Computed values

amorphous SiO2 with 4.1 OH per nm², band of the Si-O stretch of OH bonded to Si (mixed with the Si-O stretch of O bonded to Ru and Si; the highest in wavenumber of 3 such; one mode per cell) at the reacting site after the step O-H* + O-Ru(C5H5)* → (O)2Ru* + CpH (earlier: RuCp2 binds at O-H and loses Cp as CpH), 1.5 nm² cell by r2SCAN+rVV10 (remark: one small patch, and a learned potential made the glass; the product may have lower forms) -> d_avg of the bonds involved in the stretching mode 1.607 angstrom, longitudinal Cartesian force constant between the bonded atoms 29.8 eV/Å², contribution of the assigned motion to the band 44 %